First-principles data

V₂CrCo in No. 123
functional: BEEF-vdW
calculated band gap: 0.00 eV

Y₆SbP₂Se₃ in No. 2, Br_P defect, 1 in every 6 substituted
functional: mBEEF
remark: doubtful: it includes the strain energy of another functional's geometry
substitution energy: 1.79 eV

Hf₂Ta₄C₅ in No. 12, Si_C defect (next to 6 Hf), 1 in every 15 substituted
functional: DFT-HSE06
density of states within about 0.4 eV of the Fermi level: 0.248 states/eV per atom

Ag3AuS2 in C2/c
functional: PBEsol0
calculated widest gap near the Fermi level: 2.158 eV
calculated gap between filled and empty levels: 2.158 eV

YSc2Pd4In in R-3m
functional: DFT-PBEsol
energy of formation: -0.83 eV per atom

Co₃Ag₂Cu₃ in No. 8, Vac_Cu× defect (next to 3 Ag, 5 Co and 4 Cu), 24-atom host supercell
functional: DFT-r2SCAN
mean outward shift of the defect site's first shell of neighbours: -0.032 Å
largest shift of a host atom: 0.095 Å

CoSeBr in Pmmn
functional: rVV10
volume: 21.7 Å³ per atom

CeTi₂O₆ in No. 162, (112̄0) facet, 7.6 Å thick film
functional: DFT-HSE06
ionization potential: 7.77 eV

bismuth selenide in No. 167
functional: DFT (LDA)
calculated smallest direct gap: 0.947 eV
experiment: Bi2Se3 (tetradymite, R-3m): band gap 0.27 eV (298 K)

Zn₃Ga₃Al in No. 148
functional: DFT-r2SCAN
lattice constant a: 8.090 Å
lattice constant c: 12.07 Å

Ruddlesden–Popper Ba₃Sn₂O₇
functional: rev-vdW-DF2
calculated widest gap near the Fermi level: 1.964 eV
calculated gap between filled and empty levels: 1.964 eV

Ga₃Al₃NAs₅ in No. 6
functional: DFT-r2SCAN
lattice constant a: 5.398 Å
lattice constant b: 3.852 Å
lattice constant c: 11.71 Å

SrPd₃Au₂ in No. 191
functional: DFT-HSE06
density of states within about 0.4 eV of the Fermi level: 0.331 states/eV per atom

ZrIrGa₂ in No. 63
functional: DFT-HSE06
remark: doubtful: it includes the strain energy of another functional's geometry
energy of formation: -0.83 eV per atom

CeNi2Si2 in I4/mmm
functional: DFT-HSE06
density of states within about 0.2 eV of the Fermi level: 0.561 states/eV per atom

Ba₃FeO₄ in No. 167, Al_Fe defect, 1 in every 4 substituted
functional: r2SCAN+rVV10
remark: doubtful: the moment doesn't fit the electron count, so bands are partly filled on this k-mesh
net spin moment of the cell: 12.41 μB
largest spin moment on one atom: 3.220 μB

PuAl₃ in No. 221, Vac_Al× defect, 32-atom host supercell
functional: DFT (LDA)
density of states within about 0.4 eV of the Fermi level: 1.164 states/eV per atom
net spin moment of the cell: 0.000 μB
largest spin moment on one atom: 4.795 μB

CoRhF₆ in No. 148, (112̄0) facet, 5.0 Å thick film
functional: DFT-HSE06
electron affinity: 6.73 eV

NdBiSbO₄I in No. 139
functional: SevenNet-0 (machine-learned potential)
energy of formation: -1.96 eV per atom

Y8PTe4Se3 in R-3m, neutral Y vacancy (next to 3 Se and 3 Te), 32-atom cell, from the pure elements
functional: PET-MAD-S 1.6 (machine-learned potential)
defect formation energy: 0.81 eV

Au₄Cu₄In in No. 87, (100) facet, 16.1 Å thick film
functional: HISS
work function: 4.47 eV

rutile WO2 in P42/mnm, (101) surface, 9.4 Å film
functional: r2SCAN+SOC
work function: 3.86 eV
experiment: WO2 (P21/c): work function 4.95 eV

Sr₂TiMoO₆ in No. 123
functional: DFT-HSE06
remark: doubtful: a missing or small moment may come from starting with too little spin, or none
density of states within about 0.4 eV of the Fermi level: 0.206 states/eV per atom

Al₃B₂P₄As in No. 8
functional: DFT (LDA)
remark: doubtful
mean electron mass: 0.34 electron masses